Calculated properties

RPBE on r2SCAN geometries run on initially bare Cu(111), then modified (added H: 18.2 per nm²), recoil ejection of CuH from the surface, kick along the outward normal to the group CuH as a whole with ligands that it shared with its neighbours, which has 9 Cu-Cu, 2 Cu-H and 2 H-Cu bonds to the surface and whose Cu lies 0.85 Å below the highest atom, 0.66 nm² cell at 0 K (remark: the same calculation in r2SCAN missed its lab check on differences between elements' cohesive energies) finished: frozen-atom removal energy (to take neutral CuH far away with every atom frozen) = 3.36 eV
r2SCAN run on reconstructed bare monoclinic HfO2(001) with O then replaced by S at 8.5 per nm², recoil ejection of HfS from the surface, kick along the outward normal to the group HfS as a whole with ligands that it shared with its neighbours, which has 2 Hf-O, 3 Hf-S and 1 S-Hf bonds to the surface and whose Hf lies 1.38 Å below the highest atom, 1.06 nm² cell at 0 K (remark: not checked against measurements) finished: frozen-atom removal energy (to take neutral HfS far away with every atom frozen) = 14.71 eV